monoclinic Bi1 La4 S1 Te2 [P2/m] by r²SCAN+rVV10 => volume 32.3 Å³/atom
tetragonal Sn6 Sr1 Y1 [P4/mmm] by r²SCAN => volume 27.0 Å³/atom
Y6ZnTe2 [Pnma] by r²SCAN+rVV10 => volume 28.4 Å³/atom
tetragonal Bi2 K2 Sc2 Se1 [I4/mmm] by r²SCAN+rVV10 => volume 32.7 Å³/atom
monoclinic Hf1 N6 Np3 Zr2 [C2/m] by r²SCAN => volume 13.4 Å³/atom
tetragonal Rh2 Sn2 Sr1 [I4/mmm] by r²SCAN => volume 22.7 Å³/atom
tetragonal Mg5 Sc1 [P4/mmm] by r²SCAN => volume 22.8 Å³/atom
trigonal Ag1 F6 Rb1 Tc1 [P-31c] by r²SCAN => volume 15.7 Å³/atom
tetragonal O5 Pu2 Rb2 [P4/mmm] by r²SCAN => volume 18.7 Å³/atom
orthorhombic Al3 Ge4 Tb2 [Cmce] by r²SCAN => volume 19.2 Å³/atom
TbTmS2Br2 [Pmm2] by r²SCAN+rVV10 => volume 28.6 Å³/atom
tetragonal K1 Li1 Sn1 [I4/mmm] by r²SCAN => volume 32.8 Å³/atom
EuGaN [P4/nmm] by r²SCAN => volume 16.9 Å³/atom
hexagonal Ga3 Zr4 [P6/mmm] by r²SCAN => volume 19.1 Å³/atom
cubic Ce1 H7 Ni4 Pd1 [F-43m] by r²SCAN => volume 8.3 Å³/atom
tetragonal ordered YMg0.2Zn0.8 [P4/mmm] by r²SCAN => volume 23.7 Å³/atom